First-principles data

| Compound | Space group | System | Functional | Remark | Result |
|---|---|---|---|---|---|
| beta-Si3N4 | P63/m | C on Si's site next to a vacancy of N, charge -2, spin 1/2, on the N site with 3 Si at a mean 1.74 Å, about C1 symmetry, nucleus: N with 2 Si at 1.62 Å, 2.71 Å from the atom with the most spin | r2SCAN on HSE06 geometries | - | e²Qq/h (¹⁴N) 0.89 MHz; atomic spin population (Voronoi partitioning) 0.024 electrons |
| the gas-phase ion-pair formation e⁻ + AlMe(SiH3) → Al(SiH3)⁺ + CH3⁻ + e⁻ | - | - | CCSD(T)//ωB97X-D3(BJ) | not checked against measurements | 0 K thermochemical limit for the reaction 9.42 eV |
| HfO2 | Pca21 | F on O's site next to F on O's site, in its lowest form at each charge | r2SCAN | not checked against measurements | minimum principal component of the elastic dipole tensor for q = 0 (positive = expansive) -0.9 eV; intermediate eigenvalue of the elastic dipole tensor in charge state 0 (positive for lattice expansion) 2.7 eV; maximum eigenvalue of the elastic dipole tensor P_ij for q = 0 (positive = expansive) 6.9 eV |
| a-SrTiO₃ | - | reaction Ti-O + H2O → Ti-OH + H-O of one molecule with one Ti-O bond, for cleavage of one typical 1.87 Å bond between the Ti under attack (bound to 4 O) and the departing O (bound to 2 Ti and 2 Sr, at 89°, 91° and 136° to that bond) | r2SCAN on r2SCAN+rVV10 geometries | barely checked against measurements; a learned potential made the glass; other bonds change too; probably about 0.2 eV too low, to judge by coupled cluster on molecules; the search is unsure in glasses with a metal; leaves out any barrier to the bond's final parting; a higher saddle may lie on the way | energy of the transition state with respect to the separated reactants (free molecule and glass) 0.65 eV |